{"formula": "beta-zinc orthoarsenite", "xc": "DFT (PBEsol)", "average electronic part of the relative permittivity": 3.493, "directionally averaged long-wavelength refractive index": 1.869, "experimental value": "Zn3As2O6 (reinerite, Pbam): refractive index = 1.82 (at 589 nm, greatest principal value)"}
{"formula": "ordered PdIn0.75Al0.25", "sg": "P4/mmm", "case": "neutral Pd-on-Al antisite defect, 32-atom host supercell", "xc": "HSE06 hybrid DFT", "N(E) within ~0.4 eV of EF [states/eV per atom]": 0.282}